First-principles data

| Formula | Case | Method | Remark | Quadrupole coupling C_Q of ¹⁷O [MHz] | Field-gradient asymmetry η |
|---|---|---|---|---|---|
| low-density a-InGaZnO4 model with ρ = 5.24 g·cm⁻³ | O atom (bonded to 1 In, 1 Ga and 1 Zn at 1.82 to 2.11 Å) (the lower in coupling of 2 such), undefected host, quenched structure no. 1 | DFT (r2SCAN) | such values missed their lab check; a learned potential made the glass | 4.59 | 0.11 |